Relaxed structures from a DFT study of these cases:
- a Si vacancy with N in place of C beside it near the interface of nitrided SiO2 on the polar faces of 4H-SiC
- a Si vacancy near the interface of nitrided SiO2 on the polar faces of 4H-SiC

They can include metastable forms and reference structures, such as a clean host or a free molecule. Learned potentials proposed many of the starting structures, and made any amorphous part.

A periodic cell (C82H3N14O62Si121, net moment 1 μB), relaxed in r2SCAN:
282
Lattice="11.0972 0 0 -0.4268 11.089 0 -0.4669 -0.38 26.8402" pbc="T T T"
C 7.979 0.71 0.547
C 2.016 2.067 0.725
C 3.275 7.297 0.703
C 0.198 7.957 0.696
C 10.12 2.949 0.806
C 6.33 6.526 0.765
N 4.994 1.387 0.931
C 1.204 5.066 0.875
N 8.364 8.794 0.896
N 5.394 9.576 0.875
N 10.533 10.98 0.907
N 7.084 3.619 0.978
N 4.182 4.293 0.983
N 9.239 5.833 1.014
N 2.437 10.259 0.95
Si 9.719 1.145 1.319
Si 5.016 7.862 1.29
Si 1.982 8.56 1.342
Si 10.035 9.298 1.307
Si 7.093 10.016 1.262
Si 1.565 0.334 1.373
Si 6.67 1.913 1.356
Si 3.746 2.597 1.375
Si 0.753 3.341 1.438
Si 8.766 4.145 1.44
Si 5.83 4.786 1.446
Si 2.933 5.523 1.437
Si 8.038 7.085 1.414
Si 4.126 10.768 1.371
Si -0.169 6.258 1.476
C 9.672 1.144 3.223
C 6.698 1.867 3.248
C 4.981 7.781 3.206
C 1.979 8.507 3.239
C 10.113 9.249 3.221
C 7.117 10.039 3.191
C 1.564 0.389 3.26
C 3.698 2.6 3.271
C 0.733 3.343 3.305
C 8.819 4.097 3.307
C 5.843 4.838 3.312
C 2.869 5.572 3.304
C -0.131 6.296 3.326
C 7.969 7.065 3.288
C 4.127 10.745 3.258
Si 6.263 0.151 3.882
Si 3.27 0.879 3.907
Si 0.288 1.614 3.901
Si 8.394 2.363 3.898
Si 5.411 3.098 3.908
Si 2.44 3.838 3.928
Si 10.535 4.571 3.934
Si 7.545 5.336 3.932
Si 4.568 6.072 3.917
Si 1.579 6.794 3.917
Si 9.679 7.546 3.915
Si 6.687 8.306 3.864
Si 3.698 9.016 3.87
Si 0.709 9.752 3.886
Si 8.825 10.499 3.854
C 6.262 0.149 5.781
C 3.268 0.882 5.804
C 0.286 1.618 5.795
C 8.397 2.362 5.793
C 5.411 3.103 5.796
C 2.432 3.843 5.812
C 10.535 4.579 5.813
C 7.544 5.33 5.814
C 4.562 6.072 5.807
C 1.575 6.798 5.806
C 9.677 7.544 5.802
C 6.681 8.291 5.771
C 3.699 9.015 5.775
C 0.713 9.752 5.784
C 8.822 10.494 5.763
Si 1.562 0.385 6.437
Si 9.676 1.126 6.408
Si 6.687 1.872 6.416
Si 3.706 2.606 6.435
Si 0.722 3.346 6.428
Si 8.823 4.091 6.419
Si 5.835 4.831 6.428
Si 2.857 5.569 6.436
Si -0.136 6.311 6.424
Si 7.965 7.059 6.418
Si 4.98 7.796 6.42
Si 1.995 8.525 6.418
Si 10.103 9.269 6.411
Si 7.112 10.007 6.403
Si 4.128 10.742 6.414
C 1.552 0.386 8.34
C 9.673 1.126 8.296
C 6.683 1.878 8.303
C 3.707 2.607 8.31
C 0.72 3.35 8.302
C 8.821 4.095 8.3
C 5.832 4.831 8.316
C 2.855 5.568 8.325
C -0.138 6.317 8.309
C 7.964 7.056 8.311
C 4.977 7.792 8.312
C 1.993 8.526 8.304
C 10.101 9.27 8.299
C 7.109 10.002 8.296
C 4.128 10.745 8.303
Si 7.953 0.64 8.914
Si 4.972 1.379 8.946
Si 10.109 2.859 8.895
Si 7.117 3.603 8.932
Si 1.143 5.082 8.935
Si 9.253 5.821 8.928
Si 6.255 6.559 8.942
Si 0.287 8.046 8.932
Si 8.395 8.782 8.936
Si 5.398 9.513 8.949
Si -0.154 -0.106 8.954
Si 2.003 2.111 8.992
Si 4.129 4.325 8.966
Si 3.27 7.299 8.953
Si 2.419 10.253 8.957
N 10.293 10.925 10.708
C 7.93 0.644 10.8
C 4.978 1.389 10.849
C 2.035 2.227 10.796
C 10.119 2.837 10.778
C 7.134 3.61 10.83
C 1.13 5.128 10.837
C 9.26 5.818 10.83
C 6.264 6.562 10.84
C 0.266 8.084 10.835
C 8.398 8.778 10.835
C 2.555 10.12 10.801
C 4.161 4.343 10.875
C 3.267 7.293 10.855
C 5.405 9.503 10.855
Si 9.658 1.093 11.316
Si 0.761 3.348 11.312
Si 6.679 1.888 11.435
Si 8.858 4.075 11.414
Si 7.971 7.06 11.432
Si 10.1 9.331 11.435
Si 7.104 10.004 11.445
Si 3.663 2.595 11.466
Si 5.862 4.841 11.471
Si 2.86 5.57 11.459
Si -0.141 6.351 11.452
Si 4.973 7.774 11.486
Si 1.966 8.525 11.505
Si 4.126 10.763 11.496
C 9.713 1.082 13.195
C 0.743 3.216 13.22
C 6.726 1.887 13.311
C 8.897 4.064 13.345
C 7.996 7.065 13.302
C 7.11 10.005 13.339
Si 0.406 1.423 13.412
C 3.736 2.604 13.42
C 5.915 4.841 13.389
C 2.863 5.558 13.372
C -0.129 6.326 13.382
C 4.972 7.74 13.416
C 1.971 8.481 13.394
C 10.136 9.328 13.362
C 4.144 10.732 13.399
Si 10.615 4.575 13.836
C 1.631 0.351 13.922
Si 8.466 2.338 13.881
Si 2.428 3.837 13.851
Si 7.646 5.347 13.924
Si 9.666 7.617 13.943
Si 8.808 10.51 13.916
Si 6.278 0.166 13.963
Si 5.48 3.134 14.007
Si 4.581 5.99 14.044
Si 6.695 8.272 13.972
Si 3.684 8.994 13.95
Si 3.342 0.887 14.121
Si 1.578 6.737 14.082
Si 0.735 9.717 14.153
C 0.84 3.753 14.826
O 8.53 2.164 15.516
H 0.61 2.965 15.543
O 7.948 5.439 15.538
H 6.714 8.264 15.455
O 3.491 8.909 15.577
O 8.627 10.724 15.554
N 6.395 0.43 15.705
O 3.759 1.005 15.722
O 4.549 5.671 15.681
N 9.512 7.755 15.665
N 5.481 3.13 15.768
N 1.641 6.731 15.864
N 0.746 9.327 15.884
Si 8.022 0.751 16.183
Si 5.181 1.497 16.34
Si 2.151 8.367 16.32
Si 8.996 6.298 16.427
Si 5.04 4.508 16.733
O 10.357 5.394 16.679
Si -0.616 8.719 16.739
Si 0.615 6.194 17.183
O 6.125 5.203 17.723
O 8.018 0.888 17.763
O 3.934 3.92 17.81
O 8.254 6.752 17.758
O 0.006 7.601 17.753
O 2.623 8.299 17.842
O 9.757 9.638 17.86
O 5.051 1.569 17.959
Si 6.894 6.369 18.53
O 1.157 5.599 18.618
O 5.994 7.708 18.669
O 0.307 0.62 18.803
Si 4.041 2.591 18.753
O 2.579 1.923 18.907
Si 10.027 10.454 19.226
Si 7.659 0.406 19.261
O 2.08 10.363 19.314
O 6.06 10.364 19.289
Si 2.497 8.804 19.357
Si 1.761 0.697 19.526
Si 5.569 8.863 19.724
O 9.029 -0.226 19.803
O 7.438 5.833 19.946
Si 0.689 6.346 20.03
O 3.98 8.783 19.99
O 7.422 1.749 20.123
O 10.146 6.214 20.125
O 1.458 7.798 20.104
O 4.6 2.847 20.238
O -0.36 9.797 20.567
Si 8.807 5.528 20.76
O 8.925 3.9 20.858
O 1.473 0.836 21.13
O 6.27 8.474 21.119
Si 7.917 2.718 21.338
O 1.187 5.627 21.402
Si 5.121 2.633 21.751
Si 0.233 10.68 21.819
O 6.547 3.394 21.899
O 5.431 1.085 22.144
O 8.571 6.135 22.229
O 7.622 10.433 22.169
O 8.647 1.85 22.498
Si 6.622 9.217 22.494
O 10.549 0.091 22.747
O 3.989 3.131 22.774
O 1.268 9.912 22.802
Si 8.991 0.347 23.002
Si 1.288 5.779 23.005
O 5.312 9.816 23.22
O 2.34 6.924 23.446
O 7.331 8.165 23.449
Si 5.283 0.241 23.521
Si 7.724 6.612 23.499
O 1.828 4.375 23.57
O 6.391 5.709 23.673
O -0.104 6.131 23.738
O 3.725 0.228 23.872
Si 3.184 3.668 24.059
Si 2.038 10.366 24.163
O 8.649 0.029 24.572
O 4.582 7.325 24.694
O 6.153 0.861 24.761
O 4.196 4.689 24.8
Si 5.293 5.872 24.838
O 8.63 6.543 24.815
Si 2.984 7.527 24.794
O 2.568 9.064 24.935
O 1.505 0.141 25.126
O 2.649 2.536 25.083
Si 10.12 6.059 25.101
O -0.058 2.168 25.215
O 8.265 2.377 25.351
Si 7.608 0.87 25.511
O 9.975 4.477 25.466
Si 1.418 1.659 25.69
Si 9.729 2.919 25.828
O 2.519 6.708 26.124
O -0.296 7.155 26.125
O 6.128 5.88 26.215
H 0.783 4.691 26.625

A periodic cell (C82H3N14O62Si121, charge +1), relaxed in r2SCAN:
282
Lattice="11.0972 0 0 -0.4268 11.089 0 -0.4669 -0.38 26.8402" pbc="T T T"
C 7.989 0.705 0.548
C 2.032 2.062 0.716
C 3.291 7.29 0.695
C 0.213 7.951 0.687
C 10.134 2.942 0.799
C 6.345 6.516 0.755
N 5.01 1.381 0.929
C 1.221 5.061 0.867
N 8.379 8.789 0.89
N 5.41 9.569 0.87
N 2.455 10.253 0.945
N 10.548 10.973 0.901
N 7.101 3.611 0.978
N 4.199 4.287 0.978
N 9.256 5.827 1.012
Si 9.733 1.138 1.306
Si 5.033 7.855 1.277
Si 1.999 8.553 1.329
Si 10.05 9.291 1.293
Si 7.108 10.011 1.252
Si 1.581 0.328 1.358
Si 6.686 1.905 1.352
Si 3.762 2.591 1.361
Si 0.769 3.335 1.424
Si 8.783 4.138 1.431
Si 5.848 4.78 1.437
Si 2.95 5.518 1.427
Si 8.054 7.078 1.402
Si 4.144 10.761 1.361
Si -0.152 6.252 1.467
C 9.689 1.136 3.215
C 6.716 1.86 3.247
C 5 7.776 3.2
C 1.999 8.5 3.231
C 10.13 9.241 3.212
C 7.134 10.031 3.188
C 1.582 0.381 3.252
C 3.718 2.594 3.264
C 0.753 3.337 3.295
C 8.84 4.091 3.304
C 5.863 4.831 3.307
C 2.889 5.567 3.299
C -0.112 6.29 3.322
C 7.986 7.059 3.282
C 4.147 10.738 3.253
Si 8.843 10.489 3.842
Si 6.283 0.143 3.875
Si 3.29 0.873 3.89
Si 0.304 1.609 3.879
Si 8.414 2.356 3.887
Si 5.433 3.092 3.897
Si 2.46 3.833 3.912
Si 10.556 4.564 3.923
Si 7.565 5.331 3.921
Si 4.59 6.066 3.904
Si 1.599 6.79 3.907
Si 9.696 7.54 3.904
Si 6.706 8.3 3.857
Si 3.717 9.009 3.859
Si 0.727 9.74 3.867
C 6.284 0.143 5.782
C 3.289 0.877 5.793
C 0.303 1.613 5.776
C 8.421 2.355 5.786
C 5.44 3.096 5.791
C 2.457 3.841 5.803
C 10.562 4.572 5.811
C 7.568 5.325 5.808
C 4.589 6.067 5.798
C 1.597 6.797 5.804
C 9.697 7.537 5.798
C 6.703 8.285 5.774
C 3.72 9.01 5.774
C 0.73 9.737 5.769
C 8.843 10.483 5.755
Si 1.571 0.371 6.385
Si 9.695 1.113 6.387
Si 6.717 1.864 6.41
Si 3.736 2.605 6.405
Si 0.749 3.336 6.406
Si 8.846 4.086 6.406
Si 5.862 4.827 6.417
Si 2.885 5.571 6.416
Si -0.115 6.308 6.413
Si 7.987 7.051 6.415
Si 5.002 7.788 6.412
Si 2.016 8.522 6.413
Si 10.122 9.259 6.404
Si 7.136 10.002 6.4
Si 4.149 10.737 6.402
C 1.55 0.36 8.275
C 9.695 1.108 8.275
C 6.722 1.872 8.306
C 3.744 2.61 8.293
C 0.757 3.333 8.304
C 8.85 4.09 8.289
C 5.861 4.826 8.313
C 2.887 5.577 8.306
C -0.113 6.312 8.302
C 7.99 7.045 8.317
C 5 7.786 8.313
C 2.015 8.532 8.323
C 10.121 9.258 8.306
C 7.134 10 8.303
C 4.147 10.744 8.307
Si -0.149 -0.116 8.945
Si 7.994 0.635 8.933
Si 5.02 1.382 8.933
Si 2.048 2.051 8.859
Si 10.116 2.833 8.866
Si 7.15 3.601 8.934
Si 4.156 4.34 8.94
Si 1.181 5.088 8.901
Si 9.284 5.809 8.932
Si 6.28 6.552 8.943
Si 0.305 8.035 8.943
Si 8.414 8.771 8.939
Si 5.424 9.505 8.933
Si 2.421 10.274 8.917
Si 3.293 7.304 8.956
C 2.127 1.893 10.741
C 10.144 2.792 10.724
N 10.351 10.923 10.728
C 8.002 0.643 10.841
C 5.045 1.401 10.838
C 7.177 3.612 10.835
C 1.192 5.061 10.776
C 9.301 5.803 10.841
C 6.279 6.555 10.847
C 8.413 8.772 10.843
C 5.412 9.499 10.837
C 2.377 10.436 10.842
C 4.158 4.356 10.854
C 3.265 7.342 10.877
C 0.299 8.07 10.861
Si 0.792 3.249 11.188
Si 9.744 1.097 11.412
Si 6.739 1.891 11.444
Si 8.911 4.056 11.44
Si 8.001 7.046 11.442
Si 10.113 9.325 11.443
C 2.362 0.617 11.452
Si 3.765 2.627 11.479
Si 5.89 4.831 11.485
Si 2.855 5.576 11.497
Si -0.092 6.284 11.489
Si 4.992 7.77 11.501
Si 1.979 8.605 11.512
Si 7.125 10.008 11.455
Si 4.19 10.77 11.47
C 0.788 3.261 12.915
C 9.783 1.144 13.331
C 6.705 1.889 13.312
C 8.021 7.069 13.308
C 7.106 10.016 13.343
C 4.126 10.708 13.336
C 3.69 2.639 13.361
C 8.934 4.046 13.364
C 5.921 4.834 13.402
C 2.84 5.535 13.436
C -0.101 6.261 13.441
C 4.98 7.733 13.427
C 1.977 8.552 13.396
C 10.145 9.371 13.381
Si 3.229 0.877 13.84
Si 8.431 2.354 13.931
Si 2.245 3.762 13.914
Si -0.349 4.381 13.906
Si 7.683 5.333 13.93
Si 6.244 0.173 13.951
Si 0.371 1.857 14.036
Si 5.437 3.128 14.007
Si 9.699 7.596 13.963
Si 6.712 8.27 13.983
Si 3.706 8.997 13.956
Si 8.792 10.56 13.969
Si 4.573 5.972 14.071
Si 1.576 6.747 14.11
Si 0.719 9.738 14.182
C 0.755 3.375 15.249
O 3.575 0.964 15.503
O 7.963 5.451 15.543
H 6.729 8.264 15.463
O 8.395 2.176 15.565
O 3.499 8.941 15.578
O 8.521 10.739 15.595
N 6.26 0.413 15.684
O 4.554 5.679 15.706
N 9.521 7.788 15.672
N 5.345 3.093 15.755
N 1.636 6.799 15.883
N 0.747 9.408 15.885
Si 7.88 0.755 16.209
Si 4.964 1.442 16.248
H 0.729 3.384 16.336
Si 2.166 8.421 16.343
Si 8.982 6.331 16.443
Si 5.004 4.488 16.749
O 10.353 5.455 16.711
Si -0.633 8.767 16.75
Si 0.609 6.251 17.207
O 6.123 5.171 17.714
O 8.198 6.802 17.743
O 7.87 0.87 17.783
O 3.905 3.925 17.839
O 0.024 7.675 17.757
O 4.795 1.47 17.861
O 2.618 8.386 17.863
O 9.741 9.688 17.851
Si 6.86 6.358 18.533
O 1.165 5.647 18.621
Si 3.953 2.567 18.745
O 5.924 7.672 18.706
O 0.241 0.653 18.85
O 2.46 1.999 18.966
Si 9.981 10.468 19.249
Si 7.587 0.381 19.293
O 5.99 10.341 19.332
O 2.038 10.414 19.346
Si 2.456 8.852 19.394
Si 1.692 0.736 19.577
O 8.963 -0.264 19.795
Si 5.516 8.836 19.766
O 7.438 5.817 19.931
Si 0.679 6.363 20.046
O 3.928 8.789 20.043
O 7.394 1.734 20.145
O 10.139 6.201 20.115
O 1.414 7.832 20.111
O 4.614 2.75 20.197
O -0.402 9.805 20.581
Si 8.799 5.518 20.759
O 8.908 3.89 20.872
O 1.417 0.847 21.181
O 6.229 8.446 21.153
Si 7.894 2.712 21.35
O 1.192 5.636 21.401
Si 5.104 2.602 21.731
Si 0.196 10.669 21.848
O 6.515 3.389 21.89
O 5.43 1.068 22.162
O 8.572 6.147 22.219
O 7.589 10.425 22.166
O 8.621 1.84 22.51
Si 6.603 9.204 22.517
O 3.95 3.116 22.724
O 10.514 0.066 22.78
O 1.243 9.893 22.811
Si 8.956 0.334 23.009
Si 1.292 5.776 23.006
O 5.305 9.805 23.262
O 2.35 6.915 23.442
Si 5.271 0.233 23.541
Si 7.73 6.61 23.498
O 7.336 8.163 23.465
O 1.82 4.37 23.571
O 6.402 5.699 23.665
O -0.102 6.133 23.732
O 3.708 0.216 23.868
Si 3.18 3.653 24.031
Si 2.028 10.347 24.165
O 8.613 0.01 24.576
O 4.592 7.307 24.697
O 6.129 0.869 24.784
O 4.209 4.662 24.767
Si 5.299 5.85 24.826
O 8.635 6.532 24.816
Si 2.995 7.516 24.789
O 2.571 9.049 24.937
O 1.5 0.122 25.135
O 2.655 2.521 25.064
Si 10.126 6.051 25.095
O -0.052 2.158 25.208
O 8.267 2.369 25.353
Si 7.593 0.869 25.514
O 9.985 4.469 25.463
Si 1.425 1.649 25.677
Si 9.735 2.911 25.818
O 2.531 6.692 26.12
O -0.284 7.144 26.12
O 6.131 5.851 26.208
H 0.799 4.689 26.617

A periodic cell (C82H3N14O62Si121, charge +1), relaxed in r2SCAN:
282
Lattice="11.0972 0 0 -0.4268 11.089 0 -0.4669 -0.38 26.8402" pbc="T T T"
C 7.979 0.699 0.542
C 2.017 2.055 0.717
C 3.278 7.287 0.695
C 0.201 7.946 0.688
C 10.121 2.937 0.797
C 6.334 6.514 0.757
N 4.996 1.374 0.925
C 1.207 5.054 0.866
N 8.366 8.783 0.89
N 5.397 9.564 0.869
N 2.441 10.246 0.945
N 10.535 10.967 0.9
N 7.086 3.605 0.973
N 4.184 4.28 0.977
N 9.242 5.821 1.011
Si 7.096 10.005 1.25
Si 9.72 1.132 1.305
Si 6.673 1.899 1.345
Si 5.019 7.85 1.277
Si 1.985 8.548 1.332
Si 10.038 9.285 1.293
Si 1.567 0.321 1.357
Si 3.748 2.584 1.359
Si 0.755 3.328 1.424
Si 8.768 4.132 1.427
Si 5.833 4.774 1.432
Si 2.936 5.512 1.423
Si 8.041 7.073 1.405
Si 4.13 10.755 1.358
Si -0.166 6.246 1.464
C 9.675 1.129 3.215
C 6.702 1.853 3.24
C 4.984 7.769 3.199
C 1.983 8.494 3.233
C 10.116 9.235 3.213
C 7.119 10.025 3.185
C 1.567 0.374 3.251
C 3.704 2.587 3.261
C 0.736 3.329 3.295
C 8.822 4.084 3.299
C 5.846 4.826 3.303
C 2.873 5.561 3.295
C -0.128 6.284 3.319
C 7.972 7.054 3.283
C 4.132 10.73 3.251
Si 8.827 10.482 3.842
Si 6.268 0.137 3.872
Si 3.274 0.864 3.888
Si 0.29 1.599 3.88
Si 8.398 2.349 3.885
Si 5.419 3.086 3.891
Si 2.445 3.826 3.907
Si 10.537 4.558 3.916
Si 7.547 5.325 3.918
Si 4.574 6.06 3.902
Si 1.582 6.782 3.904
Si 9.681 7.534 3.904
Si 6.69 8.294 3.857
Si 3.702 9.002 3.859
Si 0.711 9.736 3.87
C 6.267 0.135 5.778
C 3.273 0.867 5.792
C 0.288 1.601 5.781
C 8.403 2.346 5.784
C 5.426 3.09 5.784
C 2.439 3.83 5.796
C 10.537 4.566 5.801
C 7.547 5.319 5.804
C 4.569 6.059 5.798
C 1.578 6.785 5.8
C 9.679 7.53 5.797
C 6.684 8.278 5.771
C 3.701 9.001 5.773
C 0.714 9.731 5.777
C 8.824 10.474 5.755
Si 1.562 0.362 6.399
Si 9.677 1.103 6.388
Si 6.698 1.856 6.409
Si 3.723 2.596 6.393
Si 0.725 3.331 6.39
Si 8.822 4.079 6.401
Si 5.842 4.82 6.417
Si 2.865 5.558 6.413
Si -0.136 6.298 6.407
Si 7.967 7.045 6.413
Si 4.984 7.781 6.413
Si 1.998 8.509 6.409
Si 10.104 9.252 6.407
Si 7.116 9.994 6.4
Si 4.133 10.728 6.4
C 1.549 0.352 8.319
C 9.676 1.097 8.273
C 6.697 1.862 8.306
C 3.738 2.601 8.273
C 0.722 3.334 8.276
C 8.82 4.084 8.281
C 5.838 4.818 8.312
C 2.865 5.556 8.306
C -0.139 6.302 8.296
C 7.968 7.039 8.313
C 4.979 7.777 8.314
C 1.993 8.506 8.312
C 10.104 9.252 8.306
C 7.113 9.99 8.302
C 4.136 10.733 8.301
Si 2.036 2.082 8.849
Si 7.969 0.625 8.931
Si 4.993 1.367 8.936
Si 10.085 2.829 8.851
Si 7.123 3.591 8.933
Si 4.137 4.322 8.948
Si 1.152 5.08 8.892
Si 9.257 5.801 8.93
Si 6.259 6.544 8.943
Si 0.282 8.021 8.94
Si 8.393 8.764 8.939
Si 5.405 9.496 8.945
Si 2.432 10.233 8.939
Si 10.93 -0.125 8.959
Si 3.276 7.281 8.953
C 2.122 2.257 10.659
C 10.088 2.797 10.708
N 10.32 10.917 10.723
C 7.965 0.636 10.832
C 4.997 1.379 10.844
C 7.138 3.599 10.833
C 1.15 5.103 10.78
C 9.263 5.795 10.836
C 6.258 6.547 10.844
C 8.39 8.766 10.838
C 2.563 10.117 10.807
C 4.145 4.337 10.866
C 3.262 7.28 10.867
C 0.257 8.044 10.854
C 5.397 9.489 10.856
Si 0.709 3.289 11.164
Si 9.707 1.094 11.393
Si 8.867 4.053 11.437
Si 7.974 7.044 11.443
Si 10.092 9.319 11.444
Si 6.701 1.88 11.452
Si 3.719 2.588 11.506
Si 5.87 4.826 11.489
Si 2.835 5.54 11.508
Si -0.145 6.293 11.501
Si 4.971 7.759 11.506
Si 1.944 8.511 11.523
Si 7.11 10.005 11.464
Si 4.139 10.768 11.513
C 0.757 3.329 12.902
C 9.738 1.151 13.288
C 6.693 1.89 13.323
C 7.996 7.063 13.307
C 3.695 2.619 13.416
C 8.91 4.05 13.355
C 5.908 4.841 13.4
C 2.826 5.52 13.438
C -0.131 6.265 13.448
C 4.962 7.734 13.427
C 1.96 8.503 13.395
C 10.123 9.337 13.361
C 7.109 10.014 13.354
C 4.129 10.735 13.399
C 1.579 0.454 13.947
Si 0.335 1.806 13.902
Si 8.424 2.353 13.912
Si 2.236 3.76 13.909
Si -0.382 4.405 13.909
Si 7.667 5.335 13.932
Si 8.811 10.552 13.943
Si 6.27 0.172 13.981
Si 5.448 3.141 14.02
Si 9.673 7.599 13.957
Si 6.697 8.268 13.985
Si 3.681 8.995 13.955
Si 3.364 0.915 14.125
Si 4.558 5.974 14.07
Si 1.563 6.742 14.104
Si 0.707 9.734 14.123
C 0.732 3.381 15.187
O 8.464 2.181 15.549
O 7.96 5.448 15.544
H 6.709 8.259 15.466
O 3.48 8.948 15.577
O 8.608 10.736 15.58
N 6.364 0.426 15.72
O 3.731 1.006 15.727
O 4.552 5.685 15.705
N 9.503 7.784 15.669
N 5.445 3.131 15.776
N 1.633 6.79 15.879
N 0.729 9.392 15.858
Si 7.991 0.757 16.211
H 0.711 3.255 16.27
Si 2.142 8.423 16.331
Si 5.156 1.501 16.358
Si 8.994 6.32 16.435
O 10.368 5.44 16.689
Si 10.456 8.767 16.737
Si 5.036 4.517 16.754
Si 0.612 6.248 17.203
O 6.141 5.2 17.725
O 0.014 7.669 17.748
O 7.983 0.888 17.786
O 3.933 3.938 17.834
O 8.25 6.776 17.761
O 2.604 8.389 17.851
O 9.741 9.686 17.855
O 5.018 1.571 17.971
Si 6.898 6.371 18.541
O 1.164 5.647 18.622
O 5.99 7.704 18.682
O 0.324 0.634 18.806
Si 4.037 2.612 18.782
O 2.569 1.964 18.952
Si 10.03 10.482 19.234
Si 7.653 0.413 19.295
O 6.066 10.359 19.323
Si 2.497 8.841 19.388
O 2.107 10.408 19.38
Si 1.758 0.729 19.566
Si 5.572 8.856 19.746
O 9.039 -0.192 19.822
O 7.451 5.827 19.946
Si 0.696 6.369 20.048
O 3.983 8.778 20.004
O 7.418 1.763 20.144
O 10.154 6.226 20.131
O 1.457 7.824 20.114
O 4.626 2.866 20.251
O -0.355 9.808 20.561
Si 8.816 5.535 20.771
O 8.938 3.909 20.882
O 6.27 8.454 21.138
O 1.436 0.865 21.161
Si 7.93 2.725 21.36
O 1.202 5.635 21.403
Si 5.137 2.639 21.767
Si 0.226 10.678 21.829
O 6.562 3.397 21.932
O 5.436 1.087 22.148
O 8.575 6.161 22.23
O 7.603 10.437 22.168
O 8.666 1.845 22.506
Si 6.615 9.214 22.507
O 10.54 0.052 22.769
O 3.995 3.13 22.782
O 1.276 9.908 22.794
Si 8.986 0.335 23.006
Si 1.297 5.778 23.008
O 5.301 9.812 23.224
O 2.35 6.922 23.446
Si 5.279 0.241 23.521
Si 7.725 6.622 23.503
O 7.332 8.176 23.472
O 1.832 4.373 23.572
O 6.391 5.716 23.668
O -0.099 6.128 23.733
O 3.72 0.233 23.87
Si 3.187 3.667 24.062
Si 2.041 10.361 24.157
O 8.64 0.017 24.574
O 4.588 7.325 24.714
O 6.145 0.859 24.766
O 4.198 4.689 24.806
Si 5.297 5.869 24.836
O 8.632 6.537 24.818
Si 2.99 7.528 24.793
O 2.573 9.063 24.935
O 1.504 0.132 25.122
O 2.651 2.535 25.087
Si 10.123 6.051 25.092
O -0.058 2.159 25.208
O 8.261 2.371 25.349
Si 7.602 0.863 25.504
O 9.978 4.47 25.463
Si 1.419 1.651 25.678
Si 9.728 2.911 25.816
O 2.513 6.705 26.121
O -0.291 7.143 26.121
O 6.14 5.866 26.211
H 0.784 4.679 26.616
